Calculated properties

Formula	Method	Remark	Result
CoSi2(110) contact to ML HfS2	r2SCAN+rVV10	-	Wad (unrelaxed) 0.537 J/m^2; height of the monolayer above the substrate surface 2.786 Å; WF of the contact 5.054 eV; ΔE_vac on adding the sheet 0.116 eV
a-ZrO2–crystalline WZrC2 interface, with 2 O/nm² at the interface	r2SCAN with HSE06 band edges	a learned potential made the glass; doubtful	ΦBp 3.337 eV
Pd(001) on a Sr-ended orthorhombic perovskite-type SrHfO3(010) substrate	r2SCAN+rVV10 with HSE06 band edges	-	ΦBn 3.03 eV
K(110) on a ζ-Fe2N-type Mo2C(101) substrate	r2SCAN+rVV10	-	interfacial spacing d 2.21 Å